Computed values

## gas-phase reaction Si(CH3)3(N(C(CH3)(NCH3))(CH3)) → Si(CH2)(CH3)(N(C(CH3)(NCH3))(CH3)) + CH4
CCSD(T)//PBE0-D3(BJ) results
remark: the same calculation in ωB97M-V missed its lab check on main-group barriers
enthalpy of activation at 298 K for a single step: 329.6 kJ/mol

## gas-phase reaction Si(CH3)2(N(CH3)2)2 + cyclo[NHSiH2NHSiH2] → Si(CH3)2(N(CH3)2)(cyclo[NSiH2NHSiH2]) + HN(CH3)2, second reactant: a molecular model of a silazane ring of two Si; surface modeled: silicon nitride
PBE0-D3(BJ)//ωB97X-D3(BJ) results
remark: not checked against measurements; a structure keeps a stray imaginary mode
activation enthalpy at 298 K relative to the separated reactants on the singlet surface: 103.9 kJ/mol

## gas-phase H2O activation by W(CO)5 through oxidative addition to yield WH(OH)(CO)5
r2SCAN-D4//ωB97X-D3(BJ) results
remark: the same calculation in ωB97M-V missed its lab check on activation energies
activation enthalpy at 298 K relative to the separated reactants on the singlet surface: 72.2 kJ/mol

## gas-phase reaction Nb(CH3)3Cl2 → Nb(CH2)(CH3)Cl2 + CH4
CCSD(T)//PBE0-D3(BJ) results
remark: the same calculation in ωB97M-V missed its lab check on main-group barriers
enthalpy of activation at 298 K for a single step: 137.4 kJ/mol

## gas-phase reaction Ru(EtCp)Me(CO)2 + NH3 → RuMe(NH2)(CO)2 + EtCpH
ωB97M-V//PBE0-D3(BJ) results
remark: not checked against measurements; the saddle lies below the separated products; the barrier from the reactants' complex may be much higher
one-step activation enthalpy at 298 K relative to the separated reactants: 171.8 kJ/mol
ΔG^‡ at 298 K, 1 bar for one step, referenced to isolated reactants: 218 kJ/mol
ΔG^‡ at 500 K, 1 bar for one step, referenced to isolated reactants: 250 kJ/mol
ΔG^‡ at 700 K, 1 bar for one step, referenced to isolated reactants: 283 kJ/mol

## the gas-phase reaction SiBr3N(CH3)2 → CH3NCH2 + SiHBr3
CCSD(T)//PBE0-D3(BJ) results
remark: the same calculation in ωB97M-V missed its lab check on main-group barriers
enthalpy of activation at 298 K for a single step: 311.7 kJ/mol

## the gas-phase oxidative addition Ru(C6H6) + NH3 → RuH(C6H6)(NH2)
r2SCAN-D4//ωB97X-D3(BJ) (ωB97X-V for some structures) results
remark: the same calculation in ωB97M-V missed its lab check on activation energies
activation enthalpy at 298 K relative to the separated reactants on the singlet surface: -9.4 kJ/mol

## gas-phase reaction In(OEt)3 + H2S → In(OEt)2(SH) + EtOH
PBE0-D3(BJ) results
remark: not checked against measurements; the reactants first form a complex; the barrier from the reactants' complex may be much higher
one-step activation enthalpy at 298 K relative to the separated reactants: -52.1 kJ/mol
entropic term ΔS‡ of the one-step barrier at 298 K and 1 bar, measured from separated reactants: -161 J/(mol K)

## gas-phase reaction AlCl2(NHtBu) → AlCl2(NH2) + Me2C=CH2
ωB97M(2)//PBE0-D3(BJ) results
remark: not checked against measurements
ΔH‡ (298 K), one step: 305.9 kJ/mol

## gas-phase reaction InH2(SH) → InH + H2S
ωB97M(2)//PBE0-D3(BJ) results
remark: not checked against measurements
ΔH‡ (298 K), one step: 207.8 kJ/mol

## gas-phase reaction GeCl3(NiPr2) → GeHCl3 + iPrN=CMe2
ωB97M-V//PBE0-D3(BJ) results
remark: not checked against measurements
ΔH‡ (298 K), one step: 262.0 kJ/mol
Gibbs free energy of activation at 298 K and 1 bar (one step): 264 kJ/mol
Gibbs free energy of activation at 500 K and 1 bar (one step): 265 kJ/mol
Gibbs free energy of activation at 700 K and 1 bar (one step): 266 kJ/mol

## the gas-phase reaction W(OEt)6 + H2O → W(OH)(OEt)5 + EtOH
PBE0-D3(BJ) results
remark: not checked against measurements; the barrier from the reactants' complex may be much higher
one-step activation enthalpy at 298 K relative to the separated reactants: 63.1 kJ/mol
entropic term ΔS‡ of the one-step barrier at 298 K and 1 bar, measured from separated reactants: -186 J/(mol K)